First-principles data

With optB88-vdW, we obtain for CrMoN2 (P4/mmm, no. 123) a formation energy per atom of -0.64 eV atom⁻¹.
Calculations on Pd3Hg4 (Immm, no. 71) with MACE-MPA-0 (machine-learned potential) yield a formation energy per atom of -0.11 eV atom⁻¹.
With DFT-r2SCAN, we obtain for Nb6Ni3Pt (Amm2) (at 8 GPa) a computed energy gap of 0.00 eV.
Calculations on Sr2GeO2S2 (C2/m, no. 12) with HSE12s yield a computed energy gap of 3.42 eV.
With DFT-r2SCAN, we obtain for V3GaC (Cmcm) (at 6 GPa) an optical constant n at 589 nm of 3.378 and an optical constant n at 193 nm of 1.976.
With HSE06@PBE, we obtain for BaPbHf2O6 (Pmm2, no. 25) ([001]–[010] shear strain: +6.75%) a computed lowest direct bandgap of 4.946 eV.
With OFR2, we obtain for SbS (P63mc, no. 186) (remark: doubtful) a density of states within about 0.2 eV of the Fermi energy of 0.805 states/eV per atom and an average v_F of 4.498 10⁵ m/s.
With PET-MAD-S 1.6 (machine-learned potential), we obtain for pyrite-type PtN2 (under biaxial strain of -0.5% in the (111) plane) a volume per atom of 9.3 Å^3/atom.
Calculations on ZrSeTe (P63mc) with TM (remark: doubtful: it includes the strain energy of another functional's geometry) yield a formation energy per atom of -1.16 eV atom⁻¹.
With DFT-r2SCAN, we obtain for Sc4CP2 (I4/mmm, no. 139) a density of 3.388 g/cm^3, an avg. NN distance r_NN of 2.323 Å, a unit-cell parameter a of 4.270 Å, a c-axis lattice parameter of 13.64 Å and a mean bond length between the P site and its 9 nearest neighbours of 2.915 Å.
Calculations on Ag2MgGeS4 (I-42m) (on the lattice of K2MgGeS4) with B1WC yield a computed energy gap of 1.39 eV.
With DFT-r2SCAN, we obtain for Ti2WCr3 (P4/mmm, no. 123) a density of 8.444 g/cm^3, an avg. NN distance r_NN of 2.636 Å, a unit-cell parameter a of 3.042 Å, a c-axis lattice parameter of 9.258 Å and a mean radius of the first coordination shell around the chromium site of 2.779 Å.
With DFT-PBEsol, we obtain for MnS (Fm-3m, no. 225) (remark: not the ground state) an elastic Debye temperature θ_D of 413.8 K. Experimentally, it has a Debye temperature of 299 K (NaCl type, 298 K, diffraction, X-ray Debye-Waller factors).
With DFT (LDA), we obtain for GaAl4N5 (I4/m, no. 87) (-1.5% uniaxial strain parallel to [100]) a computed energy gap of 3.23 eV.
With DFT (LDA), we obtain for Pb5S4Se (I4/m, no. 87) (remark: doubtful: the gap is so narrow that the bands may be inverted) a harmonic average of the effective mass of holes over crystal directions of 0.095 mₑ.
With SevenNet-l3i5 (machine-learned potential), we obtain for Y2FePt3Si4 (P-4m2, no. 115) an elastic stiffness constant C44 of 45.62 GPa, a ν_VRH of 0.376, a speed of sound (longitudinal, polycrystalline) of 4.751 km/s, an aggregate shear-wave velocity V_S of 2.117 km/s and an elastic Debye temperature θ_D of 278.2 K.
Calculations on Ga3VO7 (R3m, no. 160) with PET-MAD-S 1.6 (machine-learned potential) (remark: without LO-TO splitting) yield a maximum zone-center phonon frequency (no LO-TO splitting) of 1005 cm-1.
Calculations on Ti3Pt4 (I4/mmm) with DFT (LDA) yield a density of states within about 0.2 eV of the Fermi energy of 0.763 states/eV per atom.
Calculations on TiGe (P63/mmc, no. 194) with DFT-r2SCAN yield a density of 4.676 g/cm^3, an avg. NN distance r_NN of 2.520 Å, a unit-cell parameter a of 4.428 Å, a c-axis lattice parameter of 5.040 Å and a mean bond length between the Ti site and its 4 nearest neighbours of 2.538 Å. In the lab, TiGe (orthorhombic, Pmm2) shows a density of 5.86 g/cm³.
With DFT-HSE06, we obtain for Ba2SrFe3O9 (P-3m1, no. 164) a computed energy gap of 0.00 eV.
Calculations on La2ScInO6 (P21/c, no. 14) (pressure: 6 GPa) with DFT-HSE06 yield a unit-cell parameter a of 8.071 Å, a b of 5.630 Å, a c-axis lattice parameter of 5.797 Å, a density of 6.728 g/cm^3, an avg. NN distance r_NN of 2.146 Å and a shortest La–neighbor distance in the first coordination shell of 2.354 Å.
With DFT-r2SCAN, we obtain for Hg2Zn2SeTe3 (P-4m2) a formation energy per atom of -0.41 eV atom⁻¹.
Calculations on Zr3TiO8 (I-42m) (+0.8% biaxial strain in the (001) plane) with GW (G0W0@r2SCAN) yield a computed lowest direct bandgap of 5.340 eV.
Calculations on NiFe8Pt3 (P2/m, no. 10) with DFT-PBEsol yield a mean bond length between the Ni site and its 12 nearest neighbours of 2.573 Å.